Calculated properties

DFT (LDA) gives monoclinic Li3Al2GaS6 [Cm] a ΔE_mix vs. R3m LiAlS2 and R3m LiGaS2 of 0.564 meV per atom.